Relaxed structures from a DFT study of Cu on Al's site at the As core of the 30° Shockley partial in AlAs (F-43m)

They can include metastable forms and reference structures, such as a clean host or a free molecule. Learned potentials proposed many of the starting structures, and made any amorphous part.

The defect in the dipole's cell (Al287As288Cu, charge -3, net moment 1 μB), relaxed in r2SCAN:
576
Lattice="21.4726 -19.6914 0.9582 20.3661 19.6914 -0.876 0 0 16.0645" pbc="T T T"
As 12.509 9.413 -0.377
Al 14.844 10.224 -0.254
Al 28.773 10.25 -0.311
As 17.216 6.14 -0.208
As 24.188 6.134 -0.176
Al 19.538 6.951 -0.174
Al 26.5 6.954 -0.231
As 19.514 9.408 -0.187
As 26.468 9.406 -0.233
Al 21.835 10.228 -0.18
As 14.875 12.69 -0.228
Al 17.209 13.508 -0.151
Al 24.155 13.512 -0.171
Al 24.256 3.679 -0.121
As 21.838 12.681 -0.143
As 17.273 15.967 -0.061
As 24.177 15.955 -0.095
Al 15.231 0.409 0.019
Al 22.072 0.401 0.025
Al 19.61 16.805 -0.035
As 12.999 -0.462 0.079
Al 26.905 -2.862 0.222
Al 12.997 -2.919 0.263
As 29.34 -6.952 0.382
As 31.69 -3.597 0.37
Al 10.745 -6.294 0.459
Al 31.669 -6.084 0.473
As 10.77 -3.896 0.468
As 8.403 -7.009 0.6
Al 6.107 -2.845 0.714
Al 34.047 -2.82 0.827
As 6.187 -0.431 0.931
Al 3.97 0.403 0.96
As 41.26 -0.424 1.075
Al 38.973 0.409 1.135
As 34.208 -0.376 1.227
As 4.26 2.864 1.224
Al 6.655 3.611 1.374
As 6.655 6.114 1.384
Al 34.546 3.748 1.479
As 34.588 6.197 1.515
As 32.236 3.021 1.635
Al 8.991 6.92 1.56
Al 11.342 10.262 1.608
As 11.432 2.803 1.671
As 13.705 6.135 1.706
Al 29.956 7.014 1.658
As 29.94 9.455 1.677
As 9.519 -0.548 1.769
Al 13.736 3.664 1.779
Al 27.723 3.686 1.828
As 20.71 6.136 1.841
As 27.664 6.145 1.771
Al 16.03 6.949 1.787
Al 23.026 6.955 1.832
As 16.023 9.413 1.765
As 22.998 9.409 1.823
Al 18.35 10.23 1.82
Al 25.314 10.235 1.784
As 25.31 12.683 1.817
As 30.078 -0.429 1.918
As 18.46 2.863 1.887
As 25.42 2.86 1.893
Al 20.772 3.678 1.9
As 18.367 12.689 1.857
Al 20.694 13.515 1.876
Al 23.074 16.816 1.942
As 23.256 -0.421 2.038
Al 11.737 0.348 1.998
Al 18.611 0.408 2.042
Al 25.56 0.403 2.003
As 20.745 15.971 1.962
As 16.321 -0.415 2.078
As 18.758 -16.818 2.212
Al 21.082 -15.994 2.179
As 21.08 -3.692 2.179
Al 16.431 -2.872 2.199
Al 23.394 -2.876 2.182
As 21.147 -13.529 2.252
Al 16.531 -12.69 2.31
Al 23.479 -12.718 2.266
As 23.494 -10.25 2.286
As 16.533 -10.236 2.333
Al 18.847 -9.423 2.287
Al 25.823 -9.436 2.331
As 18.824 -6.965 2.267
As 25.811 -6.971 2.298
Al 14.18 -6.161 2.34
Al 21.139 -6.15 2.25
As 14.141 -3.709 2.288
As 28.096 -3.689 2.271
Al 30.419 -2.831 2.306
Al 32.211 0.669 2.303
Al 28.139 -6.15 2.367
Al 9.56 -2.928 2.375
As 30.494 -10.281 2.467
Al 11.899 -9.451 2.459
As 11.887 -7.015 2.483
As 32.838 -6.945 2.512
Al 7.249 -6.155 2.618
Al 35.183 -6.16 2.728
As 7.254 -3.725 2.678
Cu 7.525 0.429 2.736
As 35.239 -3.698 2.816
Al 37.596 -2.887 2.914
As 2.84 -0.419 2.979
Al 0.565 0.412 3.035
As 37.812 -0.432 3.122
Al 35.515 0.372 3.219
As 7.845 2.753 3.33
As 35.664 2.854 3.447
Al 33.434 7.002 3.543
Al 10.132 3.591 3.598
As 10.194 6.091 3.587
As 12.518 9.427 3.638
Al 31.144 3.828 3.676
As 31.103 6.259 3.663
Al 12.507 6.945 3.691
Al 28.782 10.265 3.699
As 14.946 2.86 3.824
As 28.887 2.861 3.825
As 17.213 6.136 3.809
As 24.193 6.138 3.838
Al 19.536 6.951 3.843
Al 26.504 6.967 3.782
As 19.518 9.41 3.829
As 26.474 9.42 3.781
Al 14.849 10.238 3.762
Al 21.84 10.235 3.835
As 14.872 12.705 3.79
Al 24.174 13.53 3.84
As 21.947 2.859 3.918
Al 17.266 3.674 3.877
Al 24.253 3.681 3.893
As 21.853 12.691 3.871
Al 17.207 13.514 3.868
As 24.231 15.98 3.917
As 26.688 -0.42 4.045
Al 15.091 0.406 4.048
Al 22.087 0.403 4.034
Al 28.992 0.384 3.963
As 17.263 15.973 3.964
Al 19.601 16.807 3.983
As 12.793 -0.43 4.112
As 19.791 -0.418 4.053
As 22.229 -16.814 4.177
Al 17.604 -15.997 4.234
Al 24.582 -16.01 4.192
As 17.602 -3.694 4.209
As 24.574 -3.697 4.213
Al 19.906 -2.873 4.177
Al 26.896 -2.869 4.246
As 17.672 -13.531 4.302
As 24.637 -13.535 4.272
Al 19.991 -12.711 4.267
Al 26.98 -12.726 4.335
As 20.004 -10.247 4.292
Al 22.327 -9.432 4.29
As 15.351 -6.971 4.339
As 22.307 -6.97 4.267
Al 24.631 -6.156 4.292
Al 17.657 -6.149 4.275
Al 12.944 -2.879 4.278
As 13.069 -10.25 4.444
As 26.998 -10.248 4.35
Al 15.374 -9.422 4.351
As 29.345 -6.948 4.398
As 31.705 -3.588 4.382
Al 29.332 -9.43 4.452
Al 10.697 -6.138 4.47
Al 31.674 -6.08 4.487
As 10.649 -3.68 4.457
As 8.398 -6.985 4.607
Al 6.18 -2.8 4.736
Al 34.084 -2.851 4.83
As 6.426 -0.375 4.752
Al 32.28 0.668 4.891
Al 4.142 0.384 4.954
As 41.215 -0.421 5.102
Al 38.925 0.41 5.17
As 4.287 2.865 5.226
As 34.416 -0.443 5.263
Al 6.665 3.665 5.255
As 6.665 6.146 5.396
Al 34.569 3.754 5.478
As 34.596 6.202 5.53
Al 9.007 6.927 5.559
Al 11.345 10.266 5.622
As 11.405 2.81 5.676
As 32.279 2.999 5.655
As 13.7 6.127 5.724
Al 29.951 7.027 5.687
As 29.937 9.467 5.697
Al 13.725 3.653 5.802
Al 27.713 3.692 5.817
As 27.66 6.151 5.783
Al 16.026 6.946 5.803
Al 23.026 6.953 5.847
As 16.022 9.411 5.779
As 22.997 9.408 5.839
Al 18.35 10.228 5.835
Al 25.313 10.232 5.8
As 25.305 12.68 5.836
As 18.46 2.862 5.902
As 25.412 2.861 5.906
Al 20.773 3.677 5.916
As 20.71 6.135 5.857
As 18.372 12.688 5.87
Al 20.699 13.517 5.886
Al 23.085 16.821 5.936
As 30.274 -0.363 5.961
Al 18.605 0.406 6.036
Al 25.526 0.404 6.033
As 20.756 15.973 5.969
As 16.313 -0.416 6.051
As 23.231 -0.424 6.064
Al 11.615 0.381 6.128
As 18.747 -16.817 6.228
Al 21.075 -15.994 6.191
As 21.075 -3.693 6.2
Al 16.419 -2.871 6.202
Al 23.388 -2.878 6.201
As 21.145 -13.528 6.267
Al 16.537 -12.686 6.324
Al 23.477 -12.713 6.275
As 23.496 -10.245 6.301
Al 18.848 -9.421 6.305
Al 25.827 -9.43 6.346
As 18.821 -6.963 6.287
As 25.821 -6.962 6.313
Al 14.175 -6.155 6.345
Al 21.136 -6.151 6.269
As 14.126 -3.704 6.279
As 28.122 -3.667 6.283
Al 30.45 -2.794 6.319
As 16.534 -10.232 6.352
As 11.875 -6.994 6.444
Al 28.151 -6.135 6.382
As 30.499 -10.276 6.483
Al 11.893 -9.435 6.45
As 32.837 -6.942 6.53
Al 7.248 -6.177 6.64
Al 9.549 -2.945 6.565
As 7.245 -3.746 6.713
Al 35.18 -6.157 6.754
As 35.227 -3.694 6.858
Al 37.583 -2.879 6.94
As 2.866 -0.408 6.931
Al 7.374 0.383 6.888
As 9.575 -0.573 6.977
Al 0.583 0.415 7.015
As 37.764 -0.42 7.177
Al 35.467 0.433 7.305
As 7.778 2.831 7.317
As 35.664 2.892 7.474
Al 10.153 3.568 7.622
As 10.173 6.07 7.604
Al 33.429 7.008 7.553
Al 31.121 3.764 7.666
As 31.113 6.213 7.667
Al 12.497 6.931 7.705
As 12.512 9.415 7.654
Al 28.774 10.257 7.719
As 14.957 2.855 7.84
As 28.853 2.886 7.83
As 17.216 6.14 7.825
Al 26.5 6.956 7.801
As 19.517 9.411 7.846
As 26.47 9.409 7.798
Al 14.846 10.226 7.777
As 14.877 12.692 7.804
Al 29.026 0.436 7.913
As 21.945 2.857 7.937
Al 17.269 3.68 7.891
Al 24.254 3.679 7.912
As 24.188 6.135 7.856
Al 19.537 6.953 7.858
Al 21.839 10.233 7.851
As 21.845 12.689 7.888
Al 17.212 13.51 7.88
Al 24.165 13.52 7.857
As 24.197 15.973 7.934
As 26.726 -0.411 8.031
As 17.277 15.969 7.971
Al 19.616 16.806 7.993
As 12.918 -0.438 8.111
As 19.759 -0.416 8.072
Al 15.175 0.4 8.062
Al 22.063 0.4 8.057
As 22.235 -16.811 8.184
Al 24.584 -16 8.181
As 17.585 -3.689 8.223
As 24.583 -3.692 8.225
Al 19.892 -2.872 8.192
Al 17.612 -15.99 8.256
As 17.675 -13.526 8.32
As 24.636 -13.53 8.282
Al 19.994 -12.709 8.283
Al 26.976 -12.722 8.348
As 20.008 -10.246 8.308
Al 22.33 -9.431 8.306
As 22.313 -6.968 8.282
Al 24.636 -6.152 8.306
Al 17.646 -6.145 8.291
Al 12.971 -2.892 8.297
Al 26.906 -2.862 8.254
As 26.996 -10.247 8.368
Al 15.364 -9.418 8.366
As 15.336 -6.964 8.354
As 29.341 -6.951 8.416
As 31.69 -3.597 8.402
As 13.051 -10.232 8.454
Al 29.332 -9.433 8.467
Al 10.738 -6.246 8.495
Al 31.67 -6.084 8.505
As 10.733 -3.84 8.501
As 8.405 -7.001 8.626
Al 6.144 -2.862 8.747
Al 34.047 -2.82 8.859
As 6.217 -0.403 8.919
Al 3.961 0.418 8.991
As 41.269 -0.422 9.104
Al 38.978 0.409 9.166
As 4.241 2.877 9.248
As 34.206 -0.375 9.258
Al 6.614 3.659 9.312
As 6.655 6.136 9.414
Al 34.546 3.749 9.508
As 34.587 6.197 9.542
Al 9.002 6.918 9.581
Al 11.343 10.259 9.639
As 11.424 2.805 9.697
As 32.236 3.022 9.666
As 13.701 6.13 9.739
Al 29.957 7.015 9.689
As 29.941 9.456 9.707
Al 13.738 3.66 9.812
As 27.664 6.145 9.802
Al 16.028 6.947 9.819
As 16.021 9.411 9.798
Al 25.311 10.228 9.816
As 30.077 -0.429 9.95
As 18.455 2.861 9.92
As 25.42 2.86 9.924
Al 20.769 3.676 9.933
Al 27.723 3.686 9.859
As 20.707 6.133 9.874
Al 23.023 6.952 9.864
As 22.995 9.407 9.856
Al 18.349 10.229 9.852
As 18.368 12.689 9.889
As 25.303 12.677 9.85
Al 20.695 13.514 9.907
As 9.529 -0.597 10.048
Al 25.559 0.404 10.033
As 20.747 15.972 9.994
Al 23.077 16.81 9.969
As 16.297 -0.415 10.114
As 23.256 -0.421 10.066
Al 11.706 0.37 10.088
Al 18.594 0.405 10.074
As 18.761 -16.818 10.243
Al 21.084 -15.993 10.205
As 21.079 -3.693 10.207
Al 16.42 -2.871 10.232
Al 23.393 -2.876 10.212
As 21.147 -13.529 10.283
Al 16.531 -12.69 10.339
Al 23.477 -12.716 10.292
As 23.494 -10.25 10.318
Al 18.847 -9.423 10.317
As 18.823 -6.965 10.295
As 25.811 -6.97 10.331
Al 21.138 -6.151 10.28
As 14.126 -3.699 10.317
As 28.096 -3.689 10.303
Al 30.419 -2.831 10.339
Al 32.21 0.67 10.334
As 16.533 -10.235 10.361
Al 25.822 -9.434 10.364
Al 14.174 -6.153 10.372
Al 28.14 -6.15 10.399
As 30.495 -10.284 10.5
Al 11.896 -9.44 10.489
As 11.879 -6.999 10.515
As 32.838 -6.948 10.545
Al 9.555 -2.958 10.486
Al 7.247 -6.189 10.651
As 7.252 -3.754 10.718
Al 35.182 -6.161 10.76
As 35.238 -3.699 10.848
Al 37.595 -2.887 10.944
Al 7.506 0.393 10.903
As 2.846 -0.419 11.009
As 37.808 -0.432 11.149
Al 0.56 0.413 11.066
Al 35.512 0.372 11.248
As 7.796 2.833 11.337
As 35.664 2.855 11.477
Al 10.17 3.569 11.642
As 10.176 6.068 11.624
Al 33.435 6.999 11.57
Al 31.143 3.827 11.707
As 31.103 6.258 11.694
Al 12.5 6.928 11.725
As 12.51 9.412 11.672
Al 28.783 10.252 11.732
As 17.209 6.131 11.842
Al 26.503 6.963 11.814
As 26.473 9.415 11.813
Al 14.843 10.229 11.794
As 14.867 12.697 11.822
As 14.941 2.85 11.86
As 21.948 2.858 11.949
As 28.887 2.861 11.856
Al 17.263 3.67 11.911
Al 24.253 3.68 11.925
As 24.192 6.136 11.87
Al 19.533 6.948 11.875
As 19.515 9.407 11.862
Al 21.837 10.23 11.868
As 21.848 12.688 11.905
Al 17.203 13.51 11.899
Al 24.17 13.517 11.876
Al 28.991 0.383 11.995
As 17.258 15.97 11.994
As 24.213 15.973 11.956
Al 19.595 16.804 12.014
As 19.795 -0.42 12.075
As 26.688 -0.421 12.076
Al 15.087 0.396 12.104
Al 22.09 0.402 12.061
As 22.225 -16.814 12.21
Al 24.568 -15.998 12.223
As 17.604 -3.697 12.235
As 24.574 -3.696 12.244
Al 19.907 -2.875 12.206
As 12.778 -0.431 12.198
Al 17.604 -15.997 12.265
As 17.671 -13.531 12.333
As 24.631 -13.53 12.305
Al 19.99 -12.711 12.298
As 20.003 -10.247 12.323
Al 22.326 -9.432 12.322
As 22.307 -6.97 12.298
Al 17.659 -6.151 12.305
Al 24.63 -6.155 12.324
Al 12.95 -2.882 12.325
Al 26.895 -2.869 12.278
Al 26.971 -12.724 12.372
As 26.996 -10.249 12.384
Al 15.375 -9.425 12.38
As 15.353 -6.974 12.364
As 29.344 -6.951 12.431
As 31.704 -3.59 12.414
As 13.07 -10.254 12.467
Al 29.332 -9.434 12.485
Al 10.704 -6.158 12.526
Al 31.673 -6.082 12.519
As 10.659 -3.7 12.545
As 8.401 -6.998 12.642
Al 6.176 -2.891 12.771
Al 34.083 -2.852 12.862
As 6.369 -0.434 12.916
Al 32.279 0.668 12.922
Al 4.064 0.401 13.016
As 41.204 -0.423 13.127
Al 38.916 0.41 13.197
As 34.415 -0.443 13.293
As 4.26 2.867 13.266
Al 6.622 3.661 13.352
As 6.658 6.137 13.429
Al 34.569 3.753 13.509
As 34.596 6.2 13.56
Al 9.002 6.919 13.603
As 11.387 2.778 13.736
As 32.279 2.999 13.687
Al 29.951 7.021 13.72
As 29.938 9.459 13.731
Al 11.342 10.26 13.656
Al 13.721 3.637 13.837
Al 27.713 3.69 13.849
As 13.689 6.112 13.76
As 27.659 6.148 13.816
Al 16.019 6.937 13.836
As 16.016 9.403 13.811
Al 25.311 10.224 13.833
As 18.464 2.861 13.934
As 25.412 2.86 13.937
Al 20.776 3.677 13.948
As 20.71 6.134 13.888
Al 23.026 6.95 13.878
As 22.994 9.404 13.871
Al 18.345 10.222 13.867
As 18.365 12.682 13.902
As 25.3 12.671 13.872
Al 20.691 13.51 13.921
As 30.273 -0.363 13.993
As 20.741 15.967 14.001
Al 23.067 16.812 13.983
As 16.346 -0.424 14.078
As 23.233 -0.424 14.093
Al 18.629 0.406 14.064
Al 25.527 0.403 14.064
Al 21.073 -15.992 14.228
As 21.076 -3.694 14.229
Al 16.435 -2.879 14.235
Al 23.389 -2.878 14.232
As 18.745 -16.817 14.261
As 21.142 -13.527 14.299
Al 23.473 -12.712 14.314
As 23.494 -10.245 14.334
Al 18.848 -9.422 14.336
As 18.822 -6.965 14.317
As 25.819 -6.963 14.346
Al 21.137 -6.152 14.3
As 14.145 -3.719 14.308
As 28.121 -3.668 14.315
Al 11.628 0.357 14.261
Al 16.537 -12.688 14.356
As 16.535 -10.234 14.382
Al 25.825 -9.431 14.382
Al 14.186 -6.17 14.376
Al 28.15 -6.136 14.414
Al 30.449 -2.795 14.351
As 30.495 -10.284 14.516
Al 11.9 -9.46 14.482
As 11.892 -7.026 14.479
As 32.835 -6.947 14.562
Al 7.247 -6.202 14.675
Al 9.544 -2.999 14.656
Al 35.178 -6.16 14.786
As 7.236 -3.773 14.763
As 35.225 -3.697 14.89
Al 37.58 -2.88 14.972
As 2.83 -0.419 14.977
Al 0.556 0.416 15.045
Al 7.338 0.391 15.059
As 37.761 -0.42 15.208
As 9.547 -0.611 15.276
Al 35.465 0.433 15.337
As 7.772 2.83 15.373
As 35.663 2.892 15.506
As 10.168 6.071 15.645
Al 33.431 6.999 15.587
Al 10.152 3.572 15.685
Al 31.121 3.762 15.699
As 31.113 6.21 15.701
Al 12.494 6.929 15.743
Al 29.025 0.435 15.946
As 14.963 2.857 15.873
As 28.853 2.885 15.863
Al 17.275 3.681 15.922
As 21.947 2.857 15.969
As 19.772 -0.417 16.104
As 26.724 -0.412 16.064
As 22.23 -16.813 16.221
Al 19.9 -2.873 16.225
Al 17.61 -15.99 16.29
Al 24.581 -16.003 16.25
As 24.633 -13.532 16.316
Al 19.992 -12.708 16.318
As 20.007 -10.245 16.341
Al 22.329 -9.431 16.34
As 22.312 -6.968 16.315
Al 24.635 -6.152 16.339
Al 17.652 -6.149 16.324
As 17.595 -3.693 16.257
As 24.582 -3.691 16.258
As 17.673 -13.525 16.353
Al 26.976 -12.731 16.399
As 26.996 -10.254 16.399
Al 15.367 -9.425 16.399
As 15.344 -6.972 16.387
As 13.056 -10.244 16.489
Al 29.329 -9.434 16.501
